DFT results

Task: estimate the PBEsol result for NaK5Sb2O8 (P2, No. 3) (remark: doubtful: the cell and its end members may not have kept one structure).
Answer: ΔH_mix relative to K3SbO4 (P2/c) and Na3SbO4 (P2/c) 8.332 meV/atom